DFT results

HSE06 on r2SCAN geometries gives a Zn atom (with a share of the trapped electrons; neighbours O at 2.02, 2.04 and 2.13 Å; nearest metal In at 2.61 Å; 1.7 Å from the defect) at an O vacancy holding one H (charge -1; as H on metal; the missing O was bonded to 3 In and 1 Zn; nearest metals Zn at 1.7 Å, In at 2.0 Å, In at 2.3 Å, In at 2.3 Å and Zn at 3.0 Å) in amorphous InGaZnO4 (a-InGaZnO4) (remark: such values missed their lab check; a learned potential made the glass; it may ionize in a larger cell; metals trap two of the electrons, and in HSE06 such forms are almost never as stable as charge +1; the sign means little, as η is near 1) a quadrupole coupling C_Q of ⁶⁷Zn of -19.9 MHz and a field-gradient asymmetry η of 0.93.